Q: What does RPBE give for a defect-free In-O bonding site near the interface of an a-SiO2 film on a-InGaZnO4 (model 2) (0.4 Å into the amorphous SiO2 from interface 1, total charge 0, reaction: In-O + H2O → In-OH + H-O) (remark: one path at one site in one model; the bonds that change differ from those named; an end point may not be fully relaxed; the path dips below its end; not checked against measurements)?
A: The EFS relative to neutral site + H2O(g) is 2.33 eV.

Q: What does HISS give for a defect pair of substitutional Zn and Ni at an interstitial site in elemental silicon (Si) (total magnetic moment 2 μB for q = 0 and 1 μB for q = -1) (remark: the spin is unsure; from an extrapolated curve; such barriers missed their lab check, and real ones can be far lower)?
A: The ΔEb for electron capture, q = 0 (classical, from potential energy curves along the configuration coordinate) is 0.73 eV and the classical hole-capture energy barrier from the crossing of the configuration-coordinate curves, initial charge -1 is 1.19 eV.

Q: What does TASK give for an O vacancy with added N near the interface of amorphous Al2O3 on amorphous InGaZnO4 (1.6 Å into the amorphous InGaZnO4 from interface 2) (remark: one site in one model; a metastable level in HSE06; the glass itself may hold the carrier; includes a wider rearrangement of the stack; the same calculation in HSE06 missed its lab check)?
A: The Et − Ev (+2/+1), a-InGaZnO4 is 0.74 eV.

Task: estimate the r2SCAN ΔSCF on r2SCAN+rVV10 geometries result for a C atom (bonded to 2 H and 2 C) of intact adsorbed EtCOOH on bare NiAl(110) (coverage 1.08 per nm²) (remark: not checked against measurements; the hole is probably overscreened in this small cell; a charge-transfer final state, so the main line may lie higher).
Answer: core-level C 1s binding-energy shift (relative to C bonded to 2 H and 2 C in gaseous EtCOOH, after adding the adsorbate-free surface's work function) -0.21 eV and final-state (screening) part of the C 1s shift (relative to C bonded to 2 H and 2 C in gaseous EtCOOH, after adding the adsorbate-free surface's work function) -1.61 eV

Q: What does optB88-vdW give for hexagonal carbon (C) in P63/mmc (graphite-type structure, (0001)[2-1-10] shear, all other stress components relaxed) (remark: not checked against measurements; so low a stress is rough, and there may be a later peak)?
A: The engineering shear strain at peak shear stress is 8.8 %.

Task: estimate the RPBE ΔSCF on r2SCAN+rVV10 geometries result for a Cl atom (in Cl4Ta; bonded to Ta, and to 2 Mo of the surface) of reacted TaCl5 (split into Cl4Ta (on Mo and O) and Cl (on Mo)) on Mo(110)-(2×1) with 0.5 ML of O in threefold hollow sites (coverage = 0.89/nm2) (remark: its lab check passed, but had no case like this; other products may be lower).
Answer: binding energy Eb of the chlorine 2p3/2 level with respect to the Fermi energy after calibration to one experimental line 198.99 eV

Q: What does HSE06 give for polar o-HfO2 co-doped on the cation sublattice with Si (3.12%) and Ti (3.12%) (unstressed, disorder represented by a single Hf30SiTiO64 quasirandom cell)?
A: The mean static relative permittivity at constant strain is 23.4, the static k value along the long a-axis at fixed strain is 19.2, the static dielectric tensor component ε22 at constant strain is 25.3 and the εc at fixed strain (static, polar axis) is 25.6.

Q: What does PBEsol ΔSCF on HSE06 geometries give for a Zn atom (bonded to 4 O at 1.94 to 2.05 Å; 5.9 Å into the amorphous InGaZn4O7 from the interface) in a stack of amorphous InGaZn4O7 with an amorphous HfO2 overlayer (remark: atoms' shifts narrowly missed their lab check; one small model of the interface)?
A: The Zn 2p binding energy shift relative to the average inside the amorphous InGaZn4O7 is 0.02 eV, the Zn 2p BE shift due to initial-state effects, relative to the average BE inside the a-InGaZn4O7 layer is 0.11 eV and the final-state screening component of the Zn 2p XPS shift from the mean line in the bulk-like region of the amorphous InGaZn4O7 is -0.09 eV.

Q: What does r2SCAN give for (10-15)[1-210] STGB in hcp Os (remark: not checked against measurements)?
A: The work of separation of the interface is 5.18 J m⁻².

Q: What does ωB97M-V//PBE0-D3(BJ) give for the gas-phase reaction Ta(NtBu)(NEtMe)3 + H2 → Ta(NtBu)H(NEtMe)2 + HNEtMe (remark: not checked against measurements)?
A: The reaction enthalpy at 298 K is 78.1 kJ/mol, the Gibbs free energy change of the reaction at 298 K and 1 bar is 55 kJ/mol, the Gibbs free energy change of the reaction at 500 K and 1 bar is 38 kJ/mol and the Gibbs free energy change of the reaction at 700 K and 1 bar is 23 kJ/mol.

Q: What does RPBE//rev-vdW-DF2 give for the reaction Cu(iPr-amd)* → Cu(CH3CH(CH2)NC(CH3)NCH(CH3)CH3)* + H* on Al-terminated θ-CuAl2(001) precovered with 21.9 Cu per nm² (1.83 nm² cell, iPr-amd: N,N'-diisopropylacetamidinate) (remark: the surface itself rearranges; counts from the reactant's rearranged layer; the top may be too high, as its layer is in a higher form than the reactant's; the layer is metastable; the clean surface was searched harder than the layer)?
A: The ΔETS relative to the clean surface (gas-phase reference for both) is 0.50 eV.

Task: estimate the rev-vdW-DF2 result for an ordered monolayer of the thiol C11H24S (R-SH → RS* + ½ H2, R = undecyl) on clean silver (111) surface (2-molecule cell, 3.97 molecules/nm²) (remark: this kind of calculation missed its lab check; without the metal adatoms that real thiolates bind; such changes were mostly too negative).
Answer: work-function modification Δϕ due to the coating -0.72 eV